Computed values

We ran DFT-r2SCAN on monoclinic Mg3RhY (#11) and found that its formation energy is -0.4 eV/atom.